Within r²SCAN with HSE06 band edges, a Sn-for-P substitution (SnP) in GaP (remark: such peaks were too low in GaN; this method missed its lab check on levels) is found to have a luminescence peak if a centre of charge 0 captures an electron radiatively of 1.24 eV. Within rev-vdW-DF2, the band of the rock of CH3 bonded to Si (mixed with the antisymmetric Si-C stretch of CH3 bonded to Si; the 2nd highest in wavenumber of 3 such; 2 modes per cell) at the reacting site after the step O-H* + SiMe3(OEt) → O-SiMe3* + EtOH on a-SiO₂ (4.1 OH/nm²) (lateral cell size 1.5 nm²) (remark: such values missed their lab check in r2SCAN+rVV10; one small patch, and a learned potential made the glass; the product may have lower forms) is found to have an intensity-weighted band center in the harmonic approximation of 751 cm^-1. Migration of the Si_Hf–Va_Hf pair in monoclinic HfO₂ (path: the lowest for long-range travel along one line, charge -4) was studied in PBEsol (remark: not checked against measurements), where its migration barrier Em equals 4.37 eV. Within transition-state theory on r²SCAN+rVV10, the reaction F* + BF2* → BF3 (ligand's removal by a reducing agent's fragment; following BF3 → BF2* + F*; the grafted B is bonded to two W of the surface) on bare W(110) (1.13 nm² cell) (remark: not checked against measurements; the products lie above the transition state) is found to have a log10(k/s⁻¹) at 100 °C of 8.8, a log10(k/s⁻¹) at 200 °C of 9.6, a log10(k/s⁻¹) at 300 °C of 10.1 and a log10(k/s⁻¹) at 400 °C of 10.5. The reaction O-H* + MoF6 → O-MoF5* + HF (with that O pulled off the surface in the product's settled form) on amorphous TiO2 with 4.1 OH per nm² (1.46 nm² cell) was studied in HSE06-D3(BJ)//r²SCAN+rVV10 (remark: not checked against measurements; one patch of a glass that a learned potential made), where its ΔEr for forming the adsorbed products from the non-interacting reactants equals -0.37 eV, its ΔE_rxn (separated reactants → separated products) equals 0.01 eV, its overall reaction energy, separated reactants to separated products (annealed surface) equals -1.00 eV and its byproduct desorption energy, E_des equals 0.39 eV. Within r²SCAN+rVV10, a free-standing (0001) film of 8 cation layers cut from layered hexagonal (P63/mmc) AlN (Miller indices referred to a 3.3 × 3.3 × 4.1 Å cell, clean surface) (remark: not checked against measurements) is found to have an in-plane surface stress τ in the direction of the 3.29 Å cell vector (positive in tension) of 4.65 N/m, a transverse surface stress (90° to the 3.29 Å cell axis, tensile > 0) of 4.65 N/m and a magnitude of the surface shear stress along the 3.29 Å cell edge of 0.00 N/m. A surface Ru atom (bonded to 6 Al and 4 Ru, and to 2 C of the adsorbate; 0.2 Å above the adsorbate-free surface's top heavy atom; one of 2 alike) beside intact adsorbed aniline on bare (110) face of RuAl (at a coverage of 1.00/nm²) was studied in RPBE ΔSCF on r²SCAN+rVV10 geometries (remark: its lab check passed, but had no case like this; its calibration, in a metal, may not carry over), where its EB(Ru 3d5/2) (EF = 0, calibrated to one experimental line) equals 278.91 eV. An O atom (bonded to 3 Ga; to 1 In and 3 Ga without the defect; 3.61 Å from the defect) at interstitial H (charge -1; as a hydroxyl; nearest metals Ga at 2.5 Å, Ga at 2.6 Å, Zn at 2.6 Å, In at 2.7 Å and Ga at 2.8 Å) in a-InGaZnO₄ obtained at a quenching rate of 270 K ps⁻¹ was studied in HSE06 on r²SCAN geometries (remark: such values missed their lab check; a learned potential made the glass; it may ionize in a larger cell; metals trap two of the electrons, and in HSE06 such forms are almost never as stable as charge +1; includes a lasting rearrangement of the glass), where its oxygen-17 quadrupolar coupling C_Q equals 3.36 MHz.